DFT results

HfSiO4 in I41/amd was studied in r²SCAN (on a learned potential's structures, which DFT didn't relax again where its forces were small, with any size correction from that potential's own relaxations), where its interstitial Cu migration barrier along the lowest-energy path equals 0.015 eV.

Na3Au2Sn in Fmm2 was studied in r²SCAN, where its formation enthalpy equals -0.34 eV atom⁻¹.

palladium selenate in C2/c was studied in HSE, where its theoretical minimum direct energy gap equals 3.35 eV.

Within r²SCAN, a neutral O monovacancy (V_{O}) in CaHf15O31 in P1 (oxygen-rich environment) is found to have a formation energy E_f of 5.92 eV.

TbPt2CuGa2 in Cmmm was studied in r²SCAN, where its formation enthalpy equals -0.81 eV atom⁻¹.

Sr2MnMoO6 in P21/c was studied in r²SCAN+U, where its surface oxygen vacancy formation energy equals 3.19 eV.

Within HSE, Rb3Br2Cl in P-3m1 is found to have a theoretical minimum direct energy gap of 5.85 eV.

Gd(OH)S in P21/m was studied in HSE, where its theoretical band-gap energy equals 3.71 eV.

A (211) slab of A15 Zr3Sn was studied in r²SCAN, where its workfunction equals 3.61 eV.

A (10-14) slab of YZnSn in P63/mmc was studied in r²SCAN, where its ΔE_ads of undissociated CH4 at the r²SCAN level equals -0.27 eV.

A neutral Sn monovacancy (V_{Sn}) in Tl2HgSnTe4 in I-42m was studied in r²SCANh, where its change in net magnetic moment per vacancy equals 0.00 μB.

A (310) slab of Gd3Ni6In2 in Im-3m was studied in r²SCAN, where its workfunction equals 3.63 eV.